Formula; Symmetry; System; Theory; Result
Cu3FeS4; I-42m, No. 121; Bi at the Fe position (BiFe), sublattice concentration 1/4; DFT (LDA); "N(E) within ~0.4 eV of EF 0.614 states/eV per atom; spin polarization near the Fermi level 14.94 %; net spin magnetization integrated over the cell 8.876 μB; maximum site-projected spin moment 2.871 μB"
SrNi4O8; R-3m, No. 166; Mg at the Ni position (MgNi) (site 1 of 2), 6.25% Mg substitution; DFT (LDA); "N(E) within ~0.4 eV of EF 0.631 states/eV per atom; spin polarization near the Fermi level 30.55 %; net spin magnetization integrated over the cell 5.176 μB; maximum site-projected spin moment 0.773 μB"
BaPtSn3; I4mm, No. 107; Ga at the Sn position (GaSn) (8-fold site), sublattice concentration 1/15; DFT (PBEsol); N(E) within ~0.4 eV of EF 0.347 states/eV per atom
Sc5SnBi4; I4/m, No. 87; -; DFT (r2SCAN); N(E) within ~0.4 eV of EF 0.296 states/eV per atom
Sc8P3Te3S; R-3m, No. 166; -; hybrid DFT (HSE06); N(E) within ~0.4 eV of EF 0.384 states/eV per atom
ZrNbFe2As2; Pmn21; -; DFT (LDA); N(E) within ~0.4 eV of EF 0.754 states/eV per atom
UFeC2; P4/nmm, No. 129; Lu at the U position (LuU), sublattice concentration 1/8; DFT (PBEsol); N(E) within ~0.4 eV of EF 1.148 states/eV per atom
Sr2Au3Ga; Pmm2, No. 25; -; DFT (PBEsol); N(E) within ~0.4 eV of EF 0.513 states/eV per atom